Simulation summary

| Crystal | Case | Method | Remark | Transport cross-section σtr at E = 100 eV [Å²] | Transport cross-section σtr at E = 300 eV [Å²] | Transport cross-section σtr at E = 1000 eV [Å²] | Transport cross-section σtr at E = 3000 eV [Å²] |
|---|---|---|---|---|---|---|---|
| an isolated pair of neutral Sc and Re atoms | lowest electronic state found, classical scattering by the repulsive part of the potential, by centre-of-mass energy | scalar-relativistic r2SCAN | not checked against measurements | 3.97 | 2.60 | 1.48 | 0.789 |